Computed values

orthorhombic SiS2 in Ibam / PBE+D3(BJ) / hole effective mass mh* harmonically averaged over directions 1.530 mₑ
WMoSe2S2 in P-6m2, #187, 2:2 superlattice / GFN1-xTB (tight binding) (remark: doubtful: it relaxed to a cell whose proportions differ from the given one's by over 8%) / hole effective mass mh* harmonically averaged over directions 1.087 mₑ / G_VRH 33.10 GPa / isotropic Young's modulus in the Voigt–Reuss–Hill (VRH) scheme 82.84 GPa / elastic stiffness c11 166.1 GPa / elastic stiffness c12 30.80 GPa / elastic stiffness c13 10.68 GPa
W2S3Se in P3m1, #156 / PBE+D3(BJ) / hole effective mass mh* harmonically averaged over directions 0.689 mₑ
Al2VSbO8 in P3m1, #156, 1:1 superlattice / MS2 / hole effective mass mh* harmonically averaged over directions 1.984 mₑ
Al3PSbAs in Pmm2, #25, 1:1 superlattice / LDA / hole effective mass mh* harmonically averaged over directions 0.314 mₑ
AlGaN2 in P3m1, #156, 3:3 superlattice / GGA-PBE / hole effective mass mh* harmonically averaged over directions 0.650 mₑ
Mo2TeSSe2 in R3m, #160, 1:1 superlattice / PBE+D3(BJ) / hole effective mass mh* harmonically averaged over directions 0.983 mₑ / G_VRH 40.61 GPa / isotropic Young's modulus in the Voigt–Reuss–Hill (VRH) scheme 98.06 GPa / elastic stiffness c11 184.0 GPa / elastic stiffness c12 41.84 GPa / elastic stiffness c13 17.96 GPa
CsLuSeS in P2/m, #10, 1:1 superlattice / GGA-PBEsol / hole effective mass mh* harmonically averaged over directions 0.412 mₑ
GdScO3 in P3m1, #156, 1:1 superlattice / RPBE+U / hole effective mass mh* harmonically averaged over directions 0.925 mₑ / largest local magnetic moment (spin contribution) 6.828 Bohr magnetons
SnCl4 in P2/c / r2SCAN+D3(BJ) (remark: doubtful) / hole effective mass mh* harmonically averaged over directions 1.981 mₑ
Cd4Zn2Se3S3 in Pc, 2 + 2 superlattice / revPBE+D3(BJ) / hole effective mass mh* harmonically averaged over directions 0.292 mₑ
MgCdPbZnTe4 in Cm, #8, 1:1 superlattice / GGA-PBE (remark: doubtful) / hole effective mass mh* harmonically averaged over directions 0.851 mₑ
WSeS in P-6m2, 2 + 2 superlattice / PBE+D3(BJ) / hole effective mass mh* harmonically averaged over directions 0.712 mₑ / maximum phonon frequency at Γ (simulation cell) 423.9 cm⁻¹
YScO3 in P-3m1, #164, 2:2 superlattice / GGA-PBEsol / hole effective mass mh* harmonically averaged over directions 1.110 mₑ
LaScNb2O8 in I-4 / GGA-PBEsol / hole effective mass mh* harmonically averaged over directions 1.695 mₑ
hexagonal InGaO3 in P6_3/mmc, #194 / WC / hole effective mass mh* harmonically averaged over directions 1.535 mₑ